formula, space group, case, method, result
orthorhombic Pd3Zn4, "Immm, #71", spin-orbit: if heavy, r²SCAN, "electrical resistivity of a square nanowire 8 nm wide at 300 K (r2SCAN, with any SOC correction) 14.7 μΩ cm"
orthorhombic Al3Nb2Zn3, "Pmmm, #47", spin-orbit: if heavy, r²SCAN, "electrical resistivity of a square nanowire 8 nm wide at 300 K (r2SCAN, with any SOC correction) 31.5 μΩ cm"
orthorhombic OSc, "Pmmn, #59", -, r²SCAN, "electrical resistivity of a square nanowire 8 nm wide at 300 K (r2SCAN, with any SOC correction) 48.7 μΩ cm; r2SCAN Drude scattering time τ of electrons at 300 K, including any SOC correction 22.5 fs; electrical resistivity due to phonon scattering at 77 K in the Ziman approximation, using r2SCAN with any correction for spin-orbit interaction 2.90 μΩ cm; r2SCAN plasma energy including any spin-orbit correction 2.30 eV; d ln ρe-ph/dT at T = 300 K (r2SCAN, SOC-corrected where applicable) 0.442 % per K; maximum-to-minimum directional resistivity ratio from r2SCAN with any spin-orbit coupling correction 3.83"
Ti4In2B2C, R-3m, spin-orbit: if heavy, r²SCAN, "electrical resistivity of a square nanowire 8 nm wide at 300 K (r2SCAN, with any SOC correction) 21.7 μΩ cm"